First-principles data

Within r2SCAN+rVV10, Bi adatom on a free-standing 1H-MoS2 monolayer containing a single top-layer S vacancy (remark: not checked against measurements) is found to have a barrier to pass through the sheet from where it lands (from above) of 8.44 eV and a barrier to pass through the sheet from where it lands (from below) of 6.01 eV.
Within HSE06+rVV10 on r2SCAN+rVV10 geometries, one yttrium atom on an unsupported, defect-free monolayer of 1T-PtSe2 (remark: not checked against measurements; may not be converged; a trap on the path costs more to leave) is found to have a barrier to pass through the sheet from where it lands of 1.06 eV.
a single Mo adatom on suspended graphene with one C vacancy, biaxially stretched by 4% was studied in RPBE on r2SCAN+rVV10 geometries (remark: not checked against measurements; leaving the opening costs more), where its barrier to pass through the sheet from where it lands equals 3.03 eV.
single V atom on S-deficient freestanding monolayer 1T-SnS2, with a closest pair of S atoms removed from the top and bottom surfaces was studied in rev-vdW-DF2 on r2SCAN+rVV10 geometries (remark: not checked against measurements; may not be converged; a trap on the path costs more to leave; assumes that the spin changes freely), where its barrier to pass through the sheet from where it lands equals 1.45 eV.
Within RPBE on r2SCAN+rVV10 geometries, Sb single atom on a free-standing 1H-MoS2 monolayer with a single O-for-S substitution in the top S layer (remark: not checked against measurements; assumes that the spin changes freely) is found to have a barrier to pass through the sheet from where it lands (from above) of 6.55 eV and a barrier to pass through the sheet from where it lands (from below) of 6.48 eV.
a single Rh atom on unsupported pristine trigonal-prismatic (1H) monolayer MoS2 at 4% equibiaxial tensile strain was studied in HSE06+rVV10 on r2SCAN+rVV10 geometries (remark: not checked against measurements), where its barrier to pass through the sheet from where it lands equals 1.58 eV.
Within rev-vdW-DF2 on r2SCAN+rVV10 geometries, free-standing defect-free graphene with one Au adatom, at 4% biaxial tensile strain (remark: not checked against measurements) is found to have a barrier to pass through the sheet from where it lands of 9.08 eV.
one Pd atom on suspended monolayer 1H-MoS2 where the two S atoms of one column are both exchanged for O was studied in rev-vdW-DF2 on r2SCAN+rVV10 geometries (remark: not checked against measurements), where its barrier to pass through the sheet from where it lands equals 4.95 eV.
Within r2SCAN+rVV10, one Pb adatom on free-standing graphene with a H-saturated four-atom hole (one C and its three neighbours removed), one H per each of 6 edge atoms (remark: not checked against measurements) is found to have a barrier to pass through the sheet from where it lands of 1.68 eV.
Within r2SCAN+rVV10, one Br atom on defective freestanding ML h-BN (single V_N) (the relaxed defect's two sides differ, and one is called the upper) (remark: r2SCAN+rVV10 missed the one such barrier measured; the atom probably desorbs more easily than it passes; assumes that the spin changes freely) is found to have a barrier to pass through the sheet from where it lands (from above) of 6.54 eV and a barrier to pass through the sheet from where it lands (from below) of 6.54 eV.
Within HSE06+rVV10 on r2SCAN+rVV10 geometries, Au adatom on a free-standing 1T-HfS2 monolayer containing a single top-layer S vacancy (remark: not checked against measurements) is found to have a barrier to pass through the sheet from where it lands (from above) of 4.02 eV and a barrier to pass through the sheet from where it lands (from below) of 1.00 eV.
one Mg atom on free-standing monolayer InSe with one Se vacancy in the upper face was studied in r2SCAN+rVV10 (remark: not checked against measurements; a trap on the path costs more to leave; from below, a trap on the path costs more to leave; leaving the opening costs more), where its barrier to pass through the sheet from where it lands (from above) equals 0.80 eV and its barrier to pass through the sheet from where it lands (from below) equals 0.86 eV.
one W atom on free-standing monolayer 1T-HfSe2 with one Se vacancy in the upper face was studied in r2SCAN+rVV10 (remark: not checked against measurements; may not be converged; a trap on the path costs more to leave; assumes that the spin changes freely), where its barrier to pass through the sheet from where it lands (from above) equals 1.54 eV and its barrier to pass through the sheet from where it lands (from below) equals 1.83 eV.
Within r2SCAN+rVV10, Pd on free-standing 1L h-BN with a single-ring hexavacancy (remark: not checked against measurements; the atom falls into the opening, which then holds it; leaving the opening costs more) is found to have a barrier to pass through the sheet from where it lands of 0.00 eV.
a single Sn adatom on free-standing monolayer h-BN containing a B monovacancy with its 3 edge atoms substituted by O was studied in HSE06+rVV10 on r2SCAN+rVV10 geometries (remark: not checked against measurements; assumes that the spin changes freely), where its barrier to pass through the sheet from where it lands equals 4.94 eV.
Within HSE06+rVV10 on r2SCAN+rVV10 geometries, one Zr atom on free-standing monolayer 1H-WS2 with two S vacancies, one in each face and as close as they can be (remark: not checked against measurements) is found to have a barrier to pass through the sheet from where it lands of 4.74 eV.